Simulation summary

- HgZn₄Cl₆ (space group P-4m2), wavelength: 633, thickness: 10: r2SCAN meta-GGA contrast of the reflectance between polarisations at 633 nm 69 points
- Na₈PdBi₇Sb₂ (space group Pmma), wavelength: 633, thickness: 10: r2SCAN+rVV10 contrast of the reflectance between polarisations at 633 nm 65 points
- Sn₂NbS₂ (space group R3m), wavelength: 633, thickness: 10: r2SCAN meta-GGA contrast of the reflectance between polarisations at 633 nm 17 points
- NaCu2S2 (space group R3m), wavelength: 633, thickness: 10: r2SCAN meta-GGA contrast of the reflectance between polarisations at 633 nm 12 points
- MgPdSn (space group F-43m), wavelength: 633, thickness: 10: DFT (PBEsol) contrast of the reflectance between polarisations at 633 nm 0 points
- CuSe (cupric selenide) (space group P4/nmm), wavelength: 633, thickness: 10: r2SCAN meta-GGA contrast of the reflectance between polarisations at 633 nm 13 points
- CdTaS₂ (space group P6₃/mmc), wavelength: 633, thickness: 200: DFT (PBEsol) contrast of the reflectance between polarisations at 633 nm 9 points
- MgPtSn (space group F-43m), wavelength: 633, thickness: 10: DFT (PBEsol) contrast of the reflectance between polarisations at 633 nm 0 points, mean absorption of a small sphere in water from 400 to 700 nm 35.5 μm² per μm³, mean absorption of a small sphere in water from 700 to 1350 nm 2.2 μm² per μm³, mean ε2 of the transitions between bands from 800 to 2500 nm 22.1
- AgCu₃Ga₆O₉ (space group P2₁/m), wavelength: 633, thickness: 10: r2SCAN meta-GGA contrast of the reflectance between polarisations at 633 nm 36 points, mean absorption of a small sphere in water from 400 to 700 nm 26.0 μm² per μm³, mean absorption of a small sphere in water from 700 to 1350 nm 27.4 μm² per μm³, mean ε2 of the transitions between bands from 800 to 2500 nm 8.2
- SeIBr2 (space group Imm2), wavelength: 633, thickness: 10: r2SCAN meta-GGA contrast of the reflectance between polarisations at 633 nm 68 points
- LiMoO₃ (space group Pnma), wavelength: 633, thickness: 10: DFT (PBEsol) contrast of the reflectance between polarisations at 633 nm 32 points, redness a* less yellowness b* 57
- KCu₆Se₆ (space group Fmmm), wavelength: 633, thickness: 10: r2SCAN meta-GGA contrast of the reflectance between polarisations at 633 nm 14 points
- ordered Na₀.₅Li₂.₅Sn (space group R3m), wavelength: 633, thickness: 10: DFT (PBEsol) contrast of the reflectance between polarisations at 633 nm 0 points
- Pd₈Pt₁₁Zn₅ (space group P4/mmm): r2SCAN meta-GGA contrast of the reflectance between polarisations at 633 nm 2 points, mean ε2 of the transitions between bands from 800 to 2500 nm 61.6, mean absorption of a small sphere in water from 700 to 1350 nm 3.1 μm² per μm³, mean absorption of a small sphere in water from 400 to 700 nm 16.0 μm² per μm³
- Sn₃TaS₈ (space group P-3m1), wavelength: 633, thickness: 200: DFT (PBEsol) contrast of the reflectance between polarisations at 633 nm 12 points
- InNb6S8 (space group P-3), wavelength: 633, thickness: 10: r2SCAN+rVV10 contrast of the reflectance between polarisations at 633 nm 5 points